DFT results

Crystal & Case & Functional & Remark & Result \\
\hline
low-density a-InGaZnO4 model with ρ = 5.53 g·cm⁻³ & In atom (bonded to 4 O; 3.69 Å from the defect) at an O vacancy holding one H (charge +1; as H on metal; the missing O was bonded to 1 In and 2 Zn; nearest metals Zn at 1.5 Å, Zn at 1.6 Å, In at 2.5 Å, Ga at 2.9 Å and Zn at 3.4 Å) & LAK on r2SCAN geometries & such values missed their lab check, which had only other elements; a learned potential made the glass & ¹¹⁵In nuclear quadrupole coupling constant (C_Q) -204 MHz \\
elementary step CH3CH2I* + * → C2H5* + I* on Ru(0001) & - & optB88-vdW//rev-vdW-DF2 & the same calculation in rev-vdW-DF2 missed its lab check; further bonds break past the saddle & ETS − EIS, with the adsorbed reactant as initial state 0.11 eV; apparent activation barrier, referenced to the gas-phase reactant -1.28 eV \\
HCOO adsorbed on Ir(111) & surface cell area 1.03 nm² & r2SCAN+rVV10//rev-vdW-DF2 & a forced packing, past saturation & mean formation energy per adsorbate at 10.7 per nm², referenced to H2O(g), CH4(g) and H2(g) 2.00 eV; mean formation energy per adsorbate at 11.6 per nm², referenced to H2O(g), CH4(g) and H2(g) 2.34 eV \\
clean (111) facet of Cu & reaction [C2H3O2]* + Ru(dmbd)(CO)3 → [C2H3O2]Ru(dmbd)(CO)2* + CO (Ru(dmbd)(CO)3 = tricarbonyl(2,3-dimethylbutadiene)ruthenium) at a full inhibitor layer of acetic acid (bound by AcOH → C2H3O2* + ½ H2; 6.7 per nm²), 1.48 nm² supercell & optB88-vdW//r2SCAN+rVV10 & not checked against measurements; an unconfirmed saddle & energy of the transition state with respect to the separated reactants 1.24 eV; activation energy from the adsorbed state 1.81 eV \\
gas-phase dissociative ionization e⁻ + MoCp2F → MoCpF + Cp⁺ + 2 e⁻ & - & B2GP-PLYP-D3(BJ)//ωB97X-D3(BJ) & not checked against measurements & thermochemical threshold at 0 K 11.77 eV \\
a-In–Ga–Zn–O with cation ratio In:Ga:Zn = 1:2:1 & O atom (neighbours Ga at 1.92 Å (which has 5 O), Zn at 1.92 Å (4 O), Zn at 1.95 Å (4 O), In at 2.41 Å (6 O)), undefected host, quenched structure no. 4, broadening width 1 eV, energies corrected to reproduce the experimental peak in ZnO & r2SCAN with a full core hole & such values missed their lab check; a learned potential made the glass & O K-edge onset energy (σ = 0.25 Mb) 532.30 eV; center of gravity of the O K-edge absorption from 528 to 548 eV 539.12 eV; position of the 1st of 3 absorption peaks at the O K edge 535.0 eV; O K-edge absorption peak energy (2nd of 3 peaks) 538.7 eV; oxygen K-edge NEXAFS peak position (3rd peak out of 3) 541.4 eV \\
reactant complex of the gas-phase oxygen transfer CuCl + N2O → CuOCl + N2 & spin-zero state & ωB97X-D3(BJ) & - & entropy with respect to the infinitely separated reactants (298 K, 1 bar) -138.7 J/(mol K); additional inter-reactant Cu–N bond distance 1.88 angstrom; Mayer bond order of the additional Cu–N bond between the two reactants 0.34; sum of Hirshfeld charges on the atoms of the first reactant -0.11 e \\
hydroxylated m-HfO2(-111) with 2.3 terminal and 2.3 bridging OH groups per nm² & band of the O-H stretch of weakly hydrogen-bonded OH bonded to Hf (the lower in wavenumber of 2 such; one mode per cell) at the reacting site after the step O-H* + HfI4 → O-HfI3* + HI, cell area 1.3 nm² & DFT (PBEsol) & not checked against measurements; the product may have lower forms; rough, from few k-points & IIR per cell (in-plane, x + y) 590 km/mol \\